Simulation summary

- TiSnS3Se (space group P3m1, no. 156): MACE-MPA-0 (machine-learned potential) (remark: doubtful: it includes the strain energy of another functional's geometry) formation energy -0.75 eV atom⁻¹
- Ag2InGaTe4 (space group Ama2): MACE-MPA-0 (machine-learned potential) formation energy -0.28 eV atom⁻¹